Calculated properties

| Formula | Symmetry | Functional | Donor level depth E$_C$ − E$_D$ (hydrogenic model) [meV] | Effective Bohr radius of a hydrogenic donor [Å] | Static dielectric constant for point-charge screening |
|---|---|---|---|---|---|
| monoclinic TlIn$_5$Se$_7$ | P2$_1$/m, #11 | r²SCAN+rVV10 | 5.6 | 43.3 | 30.0 |
| orthorhombic Ca$_3$Sn$_2$O$_7$ | Cmc2$_1$, #36 | DFT (r2SCAN) | 47.8 | 11.1 | 13.5 |